First-principles data

trigonal InSiPS2 (P3m1)
functional: r2SCAN+rVV10
net spin moment: 0.00 Bohr magnetons per atom

triclinic Mn2F5 (P-1)
functional: r2SCAN+U
maximum local magnetic moment: 4.11 Bohr magnetons
saturation magnetization: 0.00 T

Ga5TiO4 (P-1)
functional: DFT-r2SCAN
D_calc: 5.76 g/cc
E_hull (compound itself excluded from the hull): 120 meV per atom
cohesive energy (E_coh): 4.61 eV per atom
electronic density of states at the Fermi level N(EF): 0.16 per eV per atom

monoclinic Rb2SrBeH6 (P2_1)
functional: DFT-r2SCAN
net spin moment: 0.00 Bohr magnetons per atom

hexagonal CuIn2GaO5 (P-6m2)
functional: DFT-r2SCAN
net spin moment: 0.00 Bohr magnetons per atom

rhombohedral Mg4Ti3VN8 (R-3m)
functional: DFT-PBEsol
remark: the magnetic order is undecided
net spin moment: 0.00 Bohr magnetons per atom

rhombohedral AgBi2SbO6 (R3)
functional: r2SCAN+rVV10
D_calc: 8.62 g/cc
E_hull (compound itself excluded from the hull): 72 meV per atom
cohesive energy (E_coh): 4.07 eV per atom

trigonal CrAu5 (P-3m1)
functional: DFT-r2SCAN
formation energy from the elements: -0.04 eV per atom

orthorhombic ZrFeAl4 (Cmme)
functional: DFT-r2SCAN
computed electronic band gap: 0.00 eV

triclinic AuScO (P-1)
functional: DFT-r2SCAN
volume: 15.7 Å3/atom

tetragonal HgMnTe (P4/nmm)
functional: DFT-HSE06
volume: 34.8 Å3/atom

triclinic TaNb2Se5 (P1)
functional: r2SCAN+rVV10
D_calc: 7.70 g/cc
E_hull (compound itself excluded from the hull): 15 meV per atom
cohesive energy (E_coh): 5.42 eV per atom
electronic density of states at the Fermi level N(EF): 0.12 per eV per atom

tetragonal SrLaFeReO6 (P4/mmm)
functional: r2SCAN+U
shear modulus μ: 84 GPa
E: 219 GPa

monoclinic arsenic triselenide (As2Se3) (C2/m), (20-1)-oriented surface
functional: r2SCAN+D4
surface energy: 0.20 J/m²

orthorhombic LaMo3N5 (Cmcm)
functional: DFT-r2SCAN
net spin moment: 0.00 Bohr magnetons per atom

rhombohedral Sb4Te3 (R-3m)
functional: HSE06 with spin-orbit coupling
energy gap Eg from HSE06 with spin-orbit interaction: 0.00 eV
E_inv (HSE06, negative for inverted bands): -0.19 eV

tetragonal Li2BaMn4N4 (I4/mmm)
functional: DFT-r2SCAN
shear modulus μ: 49 GPa
E: 126 GPa

rhombohedral Ti3Mn6Al2Ge2 (R-3m)
functional: DFT-PBEsol
formation energy from the elements: -0.33 eV per atom

ScZr8Co9Ni3Sn9 (P31m)
functional: DFT-r2SCAN
E_hull (compound itself excluded from the hull): 27 meV per atom
electronic density of states at the Fermi level N(EF): 0.48 per eV per atom

tetragonal Ac2FeAlO6 (P4/nbm)
functional: r2SCAN+U
shear modulus μ: 108 GPa
E: 273 GPa

orthorhombic cobalt(II) oxide (CoO) (Cccm)
functional: DFT-HSE06
computed electronic band gap: 1.88 eV

BeFe(SCN)4 (P2/m)
functional: r2SCAN+rVV10
formation energy from the elements: 0.05 eV per atom

RhTiS3 (R-3)
functional: r2SCAN+rVV10
formation energy from the elements: -1.09 eV per atom

tetragonal Pd9Pb (P4/mmm), (001)-oriented surface, alternative termination
functional: DFT-r2SCAN
surface energy: 1.37 J/m²